Calculated properties

We ran HSE06 on Mg3BiN [P6_3/mmc] and found that its calculated least direct gap is 1.17 eV and its calculated band gap with spin-orbit coupling is 0.74 eV.